Calculated properties

tetragonal P4mm PbTiO₃(001) ferroelectric capacitor with Pt(001) electrodes under short-circuit boundary conditions, 17 cation planes thick, ending in PbO, fcc Pt strained to fit the film, abrupt single-domain model, with La in place of all the outermost cations at its top interface, polarized toward the top interface | PBEsol on r2SCAN+rVV10 geometries (remark: not checked against measurements; carriers spilled into the film in r2SCAN+rVV10, so barriers and fields reflect a pinned band edge, not the interface) | out-of-plane electric field in the film (negative when opposite to the polarization): -4.1 MV/cm
W/o-Hf₀.₅Zr₀.₅O₂/W stack in short circuit ((001)-oriented Pca2_1 film, (110)-oriented metal), 8 cation planes thick, ordered alloy, bcc W strained to fit the film, abrupt single-domain model, polarization counted from cubic fluorite, with Nb in place of all the outermost cations and 1/2 O added for each outermost cation at its top interface, polarized toward the top interface | PBEsol on r2SCAN+rVV10 geometries (remark: not checked against measurements) | out-of-plane electric field in the film (negative when opposite to the polarization): -0.1 MV/cm
Ir/o-Hf₀.₅Zr₀.₅O₂/Ir stack in short circuit ((001)-oriented Pca2_1 film, (111)-oriented metal), ferroelectric: ordered alloy, 8 cation layers, single domain, electrodes: FCC Ir strained to the ferroelectric, interfaces: abrupt, polarization reference: cubic fluorite | PBEsol on r2SCAN+rVV10 geometries (remark: not checked against measurements; the electrode is strained by up to 6.7%) | out-of-plane electric field in the film (negative when opposite to the polarization): 0.6 MV/cm
short-circuited Mo(111)/wurtzite AlN(0001)/Mo(111) capacitor, 8 cation layers thick, bcc Mo strained to match the film, abrupt interfaces, single domain | PBEsol on r2SCAN+rVV10 geometries (remark: not checked against measurements; an electrode reconstructed) | out-of-plane electric field in the film (negative when opposite to the polarization): -0.1 MV/cm